silicon-XII by LDA => relative energy ΔE vs. the lonsdaleite-type polymorph 123.4 meV/atom
R8 germanium (space group R-3, rhombohedral) by Tersoff (force field) => relative energy ΔE vs. the lonsdaleite-type polymorph 387.1 meV/atom